Computed values

A neutral O vacancy (next to 1 Mg and 3 Zn) in MgCdZnO3 (P63mc) (48-atom cell, from the pure elements) was studied in r2SCAN, where its formation energy equals 4.9 eV.
Within PET-OMat-S (machine-learned potential), a neutral Si vacancy in Ge7Si (Pm) (32-atom host supercell, Si-rich regime) is found to have a formation energy of 2.4 eV.
A neutral Gd vacancy (site 1 of 2) in Gd3InO6 (Cmc21) (40-atom cell, chemical potentials of the pure elements) was studied in PET-OMat-S (machine-learned potential), where its formation energy equals 12.7 eV.
Neutral Sc on the Ga site (site 1 of 2) in Sc4AuGa3 (P4/mmm) (32-atom cell, chemical potentials of the pure elements) was studied in PET-OMAD-S (machine-learned potential), where its formation energy equals 1.4 eV.
Within LDA, a neutral Ta vacancy in Ti5TaAl2C4 (P-3m1) (48-atom cell, chemical potentials of the pure elements) (remark: doubtful: it includes the strain energy of another functional's geometry) is found to have a formation energy of 6.7 eV.
Within PBEsol, a neutral Ga vacancy (site 2 of 4) in InGa4AlP6 (Pmm2) (24-atom cell, chemical potentials of the pure elements) is found to have a formation energy of 4.4 eV.
Within r²SCAN+SOC, a neutral Si vacancy (site 3 of 4) in Sn2GeSi2 (P1) (30-atom cell, from the pure elements) (remark: doubtful: it includes the strain energy of another functional's geometry) is found to have a formation energy of 2.6 eV.
A neutral Zn vacancy in SnZnSe2 (Pmmn) (32-atom cell, chemical potentials of the pure elements) was studied in r2SCAN, where its formation energy equals 1.3 eV.